Calculations on the reaction OH* + HexSH → C6H13S* + H2O (HexSH = hexanethiol) on amorphous HfO2 with 6.7 OH/nm² (cell footprint 1.19 nm², gas pressure set to 10 Pa) with transition-state theory on optB88-vdW//r2SCAN+rVV10 (remark: r2SCAN+rVV10 missed its lab check on sticking probabilities; a higher saddle may lie on the way; an approximate top, which may be no true saddle; one patch of a glass that a learned potential made) yield a log10 of the net rate per site in s⁻¹, ignoring competing reactions (150 °C) of 4.3, a log10 of the net rate per site in s⁻¹, ignoring competing reactions (250 °C) of 4.3, a log10 of the net rate per site in s⁻¹, ignoring competing reactions (350 °C) of 4.2 and a log10 of the net rate per site in s⁻¹, ignoring competing reactions (450 °C) of 3.9. Calculations on the reaction O-H* + HfCp(NMe2)3 → O-Hf(C5H5)(NMe2)2* + HNMe2 (HfCp(NMe2)3 = (cyclopentadienyl)tris(dimethylamido)hafnium) at a full inhibitor layer of trimethoxy(propyl)silane (bound by Si(nPr)(OMe)3 + H* → SiC5H13O2* + CH4O; 2.8 per nm²), less one molecule per cell, on amorphous SiO2 with 4.1 OH/nm² (cell footprint 1.45 nm², gas pressure set to 10 Pa) with transition-state theory on HSE06-D3(BJ)//r2SCAN+rVV10 (remark: not checked against measurements; from a constrained structure, not a true saddle; one patch of a glass that a learned potential made; the slab has a lower form; the top may be a constrained point on the way into the layer; with estimated vibrations) yield a log10 of the net rate per site in s⁻¹, ignoring competing reactions (150 °C) of -10.1, a log10 of the net rate per site in s⁻¹, ignoring competing reactions (250 °C) of -9.1 and a log10 of the net rate per site in s⁻¹, ignoring competing reactions (350 °C) of -8.5. Calculations on the reaction MoOCl4 → MoOCl3* + Cl* on clean (111) facet of Cu (cell footprint 0.88 nm², gas pressure set to 10 Pa) with transition-state theory on rev-vdW-DF2//r2SCAN+rVV10 (remark: this method missed its lab check on sticking probabilities; the product can fall back, so it assumes a further step that takes 1 s) yield a log10 of the net rate per site in s⁻¹, ignoring competing reactions (150 °C) of 0.9, a log10 of the net rate per site in s⁻¹, ignoring competing reactions (250 °C) of 0.9, a log10 of the net rate per site in s⁻¹, ignoring competing reactions (350 °C) of 0.8 and a log10 of the net rate per site in s⁻¹, ignoring competing reactions (450 °C) of 0.7. Calculations on the reaction Hf(NMe2)4 → C8H23HfN4* + H* (by C-H scission, on the surface's metal atoms; Hf(NMe2)4 = tetrakis(dimethylamido)hafnium) on (2×2)-O/Ru(0001) with 1/4 ML of O at hcp sites (cell footprint 1.01 nm², gas pressure set to 10 Pa) with transition-state theory on r2SCAN+rVV10 (remark: this method missed its lab check on sticking probabilities; assumes that the H is carried off; crowded by its periodic images; with estimated vibrations) yield a log10 of the net rate per site in s⁻¹, ignoring competing reactions (150 °C) of 4.1, a log10 of the net rate per site in s⁻¹, ignoring competing reactions (250 °C) of 4.1, a log10 of the net rate per site in s⁻¹, ignoring competing reactions (350 °C) of 4.0 and a log10 of the net rate per site in s⁻¹, ignoring competing reactions (450 °C) of 4.0. Calculations on the reaction N-H* + Hf(MeCp)2Me(OMe) → N-Hf(MeCp)2(OMe)* + CH4 (Hf(MeCp)2Me(OMe) = methoxo(methyl)bis(methylcyclopentadienyl)hafnium) at a full inhibitor layer of acetic acid (bound by AcOH + NH2* → C2H3O2* + NH3; 4.3 per nm²), less one molecule per cell, on a-Si3N4 slab terminated by NH2 (4.3 nm⁻²) and NH (4.3 nm⁻²) (cell footprint 1.16 nm², gas pressure set to 10 Pa) with transition-state theory on r2SCAN+rVV10 (remark: not checked against measurements; a spectator ligand has slipped on or left its metal; its edge-sharing tetrahedra may be unusually reactive; one patch of a glass that a learned potential made; the slab has a lower form; with estimated vibrations) yield a log10 of the net rate per site in s⁻¹, ignoring competing reactions (150 °C) of -17.1, a log10 of the net rate per site in s⁻¹, ignoring competing reactions (250 °C) of -14.7 and a log10 of the net rate per site in s⁻¹, ignoring competing reactions (350 °C) of -13.1. Calculations on the reaction MoO2Cl2 → MoO2Cl* + Cl* at a full inhibitor layer of butylphosphonic acid (bound by BuPO3H2 → PC4H10O3* + ½ H2; 5.9 per nm²) on clean (110) facet of Mo (cell footprint 1.54 nm², gas pressure set to 10 Pa) with transition-state theory on rev-vdW-DF2//r2SCAN+rVV10 (remark: not checked against measurements; from a constrained structure, not a true saddle; its electronic state is in doubt; the adsorbed precursor is ionized, so this holds only at about one per cell; the final products' energy is unknown; the inhibitors move aside, over an unknown barrier; with estimated vibrations) yield a log10 of the net rate per site in s⁻¹, ignoring competing reactions (250 °C) of -52.7, a log10 of the net rate per site in s⁻¹, ignoring competing reactions (400 °C) of -41.2 and a log10 of the net rate per site in s⁻¹, ignoring competing reactions (550 °C) of -33.9. Calculations on the reaction Ru(EtCp)2 → C14H17Ru* + H* (by C-H scission; Ru(EtCp)2 = bis(ethylcyclopentadienyl)ruthenium) at a full inhibitor layer of butanal (bound by butanal → C4H7O* + ½ H2; 4.0 per nm²) on bare W(110) (1.48 nm² cell, gas at 10 Pa) with transition-state theory on rev-vdW-DF2//r2SCAN+rVV10 (remark: not checked against measurements; assumes that the H is carried off; with estimated vibrations) yield a log10 of the net rate per site in s⁻¹, ignoring competing reactions (150 °C) of -18.5, a log10 of the net rate per site in s⁻¹, ignoring competing reactions (250 °C) of -15.3 and a log10 of the net rate per site in s⁻¹, ignoring competing reactions (350 °C) of -13.1.